First-principles data

r²SCAN gives Ti4H3 (P-4m2) a formation energy of -0.32 eV/atom.
r²SCAN predicts that YU2S2 (R-3m) has a formation energy of -1.60 eV/atom.
r²SCAN+U predicts that Y2NiFeO6 (P21/c) has a formation energy of -2.69 eV/atom.
PBE predicts that Ru2S4Zr (Fd-3m) has a formation energy of -0.56 eV/atom.
r²SCAN+rVV10 gives F6SrTh (P4_2/m) (non-spin-polarized) a formation energy of -4.38 eV/atom.
As measured, LiTaO3 (hexagonal, R3c) has a formation enthalpy of -1419.2 kJ/mol (298 K). r²SCAN gives lithium metatantalate (LiTaO3) (R-3c) a formation energy of -2.93 eV/atom.
Experimentally, VI2 (CdI2 type, P-3m1) has a formation enthalpy of -63 kcal/mol (298 K). r²SCAN predicts that vanadium(II) iodide (VI2) (Fd-3m) has a formation energy of -0.86 eV/atom.
r²SCAN gives Be2C2Hf (P-3m1) a formation energy of -0.55 eV/atom.